First-principles data

1. Hf3S3Se2Te (space group R3, no. 146), two-dimensional structure, 1 layer: HLE16 (remark: doubtful) ionization energy 6.94 eV